{"formula": "HfZn", "sg": "Pm3̄m, #221", "xc": "DFT-r2SCAN", "atomic volume [Å³/atom]": 17.6}
{"formula": "AuTe₂S", "sg": "P1̄, #2", "xc": "r2SCAN+rVV10", "second-order elastic constant C11 [GPa]": 65.0, "second-order elastic constant C12 [GPa]": 11.4, "second-order elastic constant C13 [GPa]": 12.5, "second-order elastic constant C22 [GPa]": 30.5, "second-order elastic constant C23 [GPa]": 12.1, "second-order elastic constant C33 [GPa]": 25.0}
{"formula": "MgRuSbO₆", "sg": "P4₂nm, #102", "xc": "r2SCAN shifted to the HSE06 gap", "calculated blueshift of the absorption onset from the bandgap [eV]": 0.22, "direct absorption onset at α = 10 μm⁻¹ [eV]": 2.82, "direct absorption coefficient at 589 nm [per μm]": 0.74, "ideal solar conversion efficiency of a 0.5 micron thick PV cell without phonon-assisted absorption [%]": 16.4}
{"formula": "Ga₂TeS₂", "sg": "Cc, #9", "xc": "DFT-HSE06", "calculated minimum vertical gap between the valence and conduction bands [eV]": 2.53, "calculated E_g^SOC [eV]": 2.37, "calculated smallest same-k valence-to-conduction gap with SOC [eV]": 2.37}